Rh₆Sc₅Zr in #65; DFT (r2SCAN); calculated Eg 0.00 eV
La₃Pt₂RhSn₃ in #189; DFT (r2SCAN); calculated Eg 0.00 eV
NaO₄RbZn₃ in #8; hybrid DFT (HSE06); calculated Eg 2.93 eV
Mg₂O₁₄Sb₃Y₃ in #166; hybrid DFT (HSE06); calculated Eg 4.88 eV